First-principles data

compound; symmetry; theory; density of states within about 0.2 eV of the Fermi level [states/eV per atom]
TiZr₂C₂; Immm; r²SCAN; 0.498